1. Si (silicon) (space group Fd-3m, no. 227), ordered alloy with B substituting for 1 of 32 Si atoms, neutral Si31B cell of symmetry I-43m, in tension along [111], other stresses relaxed: r2SCAN meta-GGA strain energy (at 1% tensile strain) 1.1 meV/atom, strain energy (at 2.5% tensile strain) 6.7 meV/atom, strain energy (at 5% tensile strain) 26.6 meV/atom, strain energy (at 7.5% tensile strain) 58.7 meV/atom, strain energy (at 10% tensile strain) 101.7 meV/atom, strain energy (at 12.5% tensile strain) 153.9 meV/atom
2. Ge (space group Fd-3m), ordered alloy with Sn on 1 of 2 Ge sites, neutral GeSn cell of symmetry F-43m, in shear on (111) along [11-2], other stresses relaxed: r2SCAN meta-GGA strain energy (at 21% shear strain) 91.2 meV/atom, strain energy (at 24.5% shear strain) 117.1 meV/atom, strain energy (at 28% shear strain) 142.8 meV/atom, strain energy (at 31.5% shear strain) 167.9 meV/atom